Formula & Symmetry & Case & Functional & Remark & Result \\
\hline
lone lead atom on a free-standing one-layer GaS membrane with one missing S atom in the top face & - & relaxed adsorption geometry, approach from above & r2SCAN+rVV10 & this method missed its lab check & z (mid-plane of the sheet = 0) 3.38 Å \\
amorphous oxide with a metal composition of In:Ga:Zn = 1:4:1 & - & Ga atom (bonded to 4 O; to 6 O without the defect; 3.99 Å from the defect) at interstitial H (charge -1; as a hydroxyl; nearest metals Ga at 2.5 Å, In at 2.7 Å, In at 2.8 Å, In at 3.2 Å and Ga at 3.2 Å) & LAK on r2SCAN geometries & such values missed their lab check; a learned potential made the glass; metals trap two of the electrons, and in HSE06 such forms are almost never as stable as charge +1 & ⁷¹Ga quadrupole coupling C_Q (eQV_zz/h) 25.3 MHz \\
pristine Ag(111) & - & ordered monolayer of the sulfonic acid C8H18O3S (R-SO3H → RSO3* + ½ H2, R = octyl), molecules packed at 3.47 per nm², 1 to a cell & rev-vdW-DF2 & this kind of calculation missed its lab check; such tilts were far too large & chain tilt angle from the surface normal 53 degrees \\
TaCl5 adsorbed on bare TiN(111), ending in Ti & - & coverage 1.08 per nm², reacted: split into TaCl3 (on Ti) and 2 × Cl (on Ti), 2 Ta-Cl bonds opened & vdW-DF2 & the same calculation in r2SCAN+rVV10 missed its lab check; other products may be lower & reactive chemisorption energy, gas-phase reference (negative = exothermic) -6.76 eV \\
wurtzite aluminum nitride & P6₃mc, No. 186 & complex of Zr substituting for Al and Ga substituting for Al, charge +1, atom: N with 2 Al at 1.90 Å, 1 Ga at 1.97 Å and 1 Zr at 2.06 Å, 2.0 Å from the defect & DFT (r2SCAN) & - & QTAIM atomic charge of N in the ground state -2.03 e; N Bader charge variation ΔQ with respect to the perfect lattice 0.38 e \\
amorphous indium gallium oxide with an atomic In:Ga ratio of 1:5 & - & O atom (bonded to 3 Ga; 3.61 Å from the defect) at interstitial H (charge -1; as a hydroxyl; nearest metals Ga at 2.3 Å, Ga at 2.6 Å, In at 2.7 Å, Ga at 2.8 Å and Ga at 3.1 Å) & LAK on r2SCAN geometries & such values missed their lab check; a learned potential made the glass; metals trap two of the electrons, and in HSE06 such forms are almost never as stable as charge +1 & ¹⁷O quadrupolar coupling constant C_Q 5.61 MHz \\
hydrogen-terminated silicon (100)-(2×1) with one hydrogen atom at each end of every dimer & - & those unreacted Si-H bonds that were held in place (7 per cell) around the step Si-H* + HfCl4 → Si-Cl* + HfHCl3, computational cell 1.2 nm² in area & finite-field PBEsol & not checked against measurements; each bond is taken as a local mode & summed IR stretch intensity (before the step, E ⊥ surface) 95 km/mol \\
bare Pt(111) & - & C atom (bonded to O and 2 C, and to Pt of the surface; C-O 1.36 Å, C-C 1.49 to 1.53 Å, C-surface Pt 2.11 Å) of intact adsorbed hexafluoroacetylacetone (enol), coverage 0.94 per nm² & r2SCAN on r2SCAN+rVV10 geometries & - & atoms-in-molecules (AIM) charge on C in the ground state 0.64 e; q_Bader(C) with the core hole (hole charge included) -0.38 e; Bader electrons gained by the adsorbate upon core-hole creation (overestimates the charge transfer) 0.91 \\
cobalt disilicide & Fm3̄m, No. 225 & Sc diffusion via vacancies, from substitutional Sc on the Co sublattice plus an Co vacancy, the most stable pair having Sc on an Si site & PBEsol on r2SCAN geometries & not checked against measurements; activation energies built on it missed their lab check & 3D migration barrier 2.29 eV; highest saddle-point energy for solute jumps, relative to the most stable solute–vacancy pair 2.29 eV \\
V_O with added N near the a-HfO₂/a-InGa₃Zn₂O₈ interface & - & 5.8 Å into the a-HfO₂ from interface 1 & hybrid DFT (HSE06) & one site in one model; a lower structure may be missing; includes a wider rearrangement of the stack; not checked against measurements & Eb(N) at EF = EV of a-InGa₃Zn₂O₈ (vs. free N atom, Eb > 0 means bound) 8.80 eV; energy gain on capture of a free N atom (positive if bound), Fermi level at the centre of the a-InGa₃Zn₂O₈ gap 4.51 eV \\
Si–Si bond scission in SiH₃-SiH₃ (Si cluster model) by aqueous HF₂⁻ & - & 2 additional explicit water molecules, 1 M etchant, associative pathway, not the lowest path found & ωB97M-V/C-PCM//B3LYP-D4 & this method missed its lab check & Gibbs free energy barrier at 25 °C (largest rise from the reactants or any preceding minimum) 95.6 kJ/mol \\
clean β-Si₃N₄ (0001) surface after reconstruction & - & one impact of a neutral 25 eV Ar atom, normal-incidence trajectory aimed 0.1 Å off the highest atom (N), 0.10 Å from N at the top and 1.47 Å from Si at depth 0.6 Å below the top, slab at 0 K & r2SCAN molecular dynamics & not checked against measurements; one trajectory, not a mean & final number of broken substrate bonds 0.00 \\
Si₀.₅Ge₀.₅(100)-(2 × 1) with singly H-capped dimer atoms and 3.3 × 10¹⁴ cm⁻² of H replaced by Cl & - & recoil ejection of SiCl from the surface, outward-normal kick to the whole SiCl group, 2 Si-Si and 1 Si-Ge bonds to the surface, Si 2.00 Å below the highest atom, 1.22 nm² cell, 0 K & r2SCAN molecular dynamics & not checked against measurements & kinetic energy left in the outward centre-of-mass motion of SiCl once free of the surface, estimated for a recoil of 9.558 eV 0.78 eV \\
interstitial O near the a-HfO₂/a-Al₂O₃ interface & - & site 3.2 Å deep on the a-HfO₂ side of interface 2, coordination 1 Al + 1 Hf + 1 O for q = +2, 1 Al + 2 Hf for q = -2 & HISS & one site in one model; the glass itself may hold the carrier; includes a wider rearrangement of the stack; not converged with the cell's size; its depth differs with its charge; the same calculation in HSE06 missed its lab check & Et − Ev (+2/+1), a-HfO₂ 0.97 eV \\
reaction Ru(cymene)(chd)* → Ru(cyclo[CH2CHCHCHCHCH])(cymene)* + H* on Ru(0001) precovered with 5.7 CO per nm² & - & 1.59 nm² cell, chd: 1,3-cyclohexadiene, cymene: p-cymene & rev-vdW-DF2 & - & d(C–H) at the transition state for the bond being cleaved 1.66 Å; absolute value of the transition-state imaginary frequency, frozen slab 622 cm⁻¹; net adsorbate charge at the transition state from Bader analysis 0.47 e; change in forward activation energy on including zero-point energy -0.14 eV \\
theta-aluminium oxide & - & Cr hopping between interstitial positions, path: the lowest for long-range travel along one line, charge 0 & DFT-PBEsol & a rival form or path lies close; the supercell may bias an open shell's anisotropy; not checked against measurements & strain derivative of the migration barrier for biaxial strain in the (001) plane (tensile positive) 22 meV/%; strain derivative of the migration barrier for uniaxial stress along [100] (tensile strain positive) 1 meV/% \\